Calculated properties

Task: estimate the LDA result for TaRh2 (001) (I41/amd) (slab thickness = 6.0 Å).
Answer: vacuum work function 5.04 eV

Task: estimate the EV93 result for AlSn4 (001) (Ccce) (slab thickness = 6.6 Å).
Answer: vacuum work function 3.67 eV

Task: estimate the r²SCAN result for BaCa4Zn (110) (P4/mmm) (slab thickness = 8.1 Å).
Answer: vacuum work function 2.66 eV

Task: estimate the r²SCAN result for Mg2Sc3Pd4 (0001) (P-3m1) (slab thickness = 8.7 Å).
Answer: vacuum work function 2.79 eV

Q: What does GGA-PBEsol give for HoCu2In (110) (Fm-3m) (slab thickness = 9.2 Å)?
A: The vacuum work function is 3.34 eV.

Q: What does r²SCAN give for IrCu (101) (P4/nmm) (slab thickness = 10.1 Å)?
A: The vacuum work function is 4.99 eV.

Q: What does TASK give for the (11-20) surface of CaHg2 (P6/mmm) (7.3 Å film)?
A: The vacuum work function is 3.16 eV.

Task: estimate the LDA result for a free-standing 2D crystal of MoVSe2Te2 (Pm) (number of layers: 1) (remark: doubtful).
Answer: vacuum work function 5.61 eV

Q: What does r²SCAN give for V3Cr5 (110) (P4/mmm) (slab thickness = 6.1 Å)?
A: The vacuum work function is 4.89 eV.

Task: estimate the r²SCAN result for a neutral Ag vacancy in a sheet of AgBSe2 (32-atom cell).
Answer: vacuum work function 5.82 eV

Task: estimate the r²SCAN result for the (010) surface of UCoGe (Pnma) (4.3 Å film) (remark: doubtful).
Answer: vacuum work function 4.31 eV

Task: estimate the GGA-PBEsol result for V5MnFe4 (110) (P4/mmm) (slab thickness = 4.0 Å).
Answer: vacuum work function 4.73 eV